DFT results

Formula & Symmetry & System & Method & Remark & Result \\
\hline
Ni$_2$RuW & #123 & - & r2SCAN+rVV10+SOC & - & density of states within about 0.4 eV of the Fermi level 0.710 states/eV per atom \\
HMnCl$_3$ & #2 & 2D sheet, thickness of 2 layers & HISS & not the ground state & ionization potential 8.1 eV \\
Mg$_2$STe & #160 & (11$\bar{2}$0) face, t$_{film}$ = 8.5 Å & PBEsol+SOC & doubtful: it includes the strain energy of another functional's geometry & surface energy 0.4 J/m² \\
PbCd2ZnSe4 & Cm & In substituting for Zn, 1 in 4 & r2SCAN+rVV10 & - & theoretical widest gap near the Fermi level 0.496 eV; theoretical gap between filled and empty levels 0.000 eV \\
Ga$_3$ZnY$_2$ & #156 & - & PET-MAD-S 1.6 (machine-learned potential) & without LO-TO splitting & highest zone-center phonon frequency 224 cm⁻¹ \\
AlNiCo$_2$ & #119 & (100) face, t$_{film}$ = 3.6 Å & mBEEF & - & net magnetic moment 0.9 μB per atom \\
MgAl3Sc2Cd2 & Immm & - & LAK & doubtful: it includes the strain energy of another functional's geometry & energy of mixing from Mg2ScCd and Al2ScCd in the I4/mmm structure 18.39 meV/atom \\
WSeTe & Pmmn & sheet, 1 layer & r2SCAN-L & doubtful: it includes the strain energy of another functional's geometry & formation energy -0.3 eV per atom \\
CuAuLa$_2$ & - & (110) slab, thickness t ≈ 8 Å (ordered-cell indices) & N12-SX & doubtful: this k-mesh is coarse for a metal & work function 2.8 eV \\
CuMgSb & #62 & Zn at the Cu position, 1-in-8 replacement & r2SCAN & - & lattice constant a 7.365 Å; lattice constant b 4.269 Å; lattice constant c 7.575 Å; mean distance from the doped site to its 9 nearest neighbours 2.843 Å; change in volume per atom 1.646 % \\
PtSn$_2$S$_6$ & #12 & - & r2SCAN+D3(BJ) & - & mean electron effective mass 0.47 electron masses \\
NiSrH$_6$ & #166 & (11$\bar{2}$0) face, t$_{film}$ = 7.0 Å & HSEsol+SOC & - & theoretical band gap 2.8 eV \\
brownmillerite-type dicalcium aluminate & - & Pd at the Ca position, Pd doping level: 6.25% & PBEsol+DMFT & - & largest lasting moment of a d shell in the paramagnet 1.693 μB; largest instantaneous moment of a d shell 1.767 μB \\
aluminum monoxycarbide & #166 & Sn at the Al position (next to 6 C), 1-in-16 replacement & HSE06 & doubtful: it includes the strain energy of another functional's geometry & substitution energy 5.2 eV \\
V$_3$GaIn$_2$C$_3$Ge$_3$ & - & 2D sheet & LDA & doubtful: it includes the strain energy of another functional's geometry & energy of mixing from InVCGe and GaVCGe as such sheets -10.65 meV/atom \\
InGa3P2Sb2 & C2 & Al substituting for In, 1 in 4 & DD-PBE0 & - & theoretical widest gap near the Fermi level 0.878 eV; theoretical gap between filled and empty levels 0.878 eV \\
BiNiO$_4$ & #109 & (110) face, t$_{film}$ = 7.1 Å & WC & - & density of states within about 0.2 eV of the Fermi level 0.384 states/eV per atom; spin polarisation near the Fermi level -49.43 %; largest spin moment on one atom 0.680 μB \\
Hf$_2$CSn & #166 & vanadium at the Hf position, 1-in-14 replacement & optB88-vdW & - & density of states within about 0.4 eV of the Fermi level 0.498 states/eV per atom \\
Al$_3$Sc$_2$La & #123 & (110) face, t$_{film}$ = 7.3 Å & PBEsol & - & surface energy 1.3 J/m² \\
PtCoFe$_9$Mn & #99 & - & PBEsol & - & density of states within about 0.4 eV of the Fermi level 1.016 states/eV per atom; spin polarisation near the Fermi level 4.78 %; largest spin moment on one atom 2.678 μB \\
Fe4Co5 & I4/mmm & Mn substituting for Fe, 1 in 12 & r2SCAN & - & lattice constant a 8.519 Å; lattice constant c 2.834 Å; mean distance from the doped site to its 8 nearest neighbours 2.485 Å; change in volume per atom 0.470 % \\
CuRh$_4$Fe$_3$ & #123 & - & PBEsol & - & lattice constant a 4.182 Å; lattice constant c 5.896 Å \\
Ga3Al2P4Sb & Imm2 & (010) surface, 7.9 Å film & r2SCAN+rVV10 & - & electron affinity 4.2 eV \\
MgFr$_2$S$_2$ & #72 & neutral Fr monovacancy, supercell of 30 atoms & HSE06 & doubtful: the k-mesh, or the interpolation on it, may be too coarse & theoretical widest gap near the Fermi level 2.991 eV \\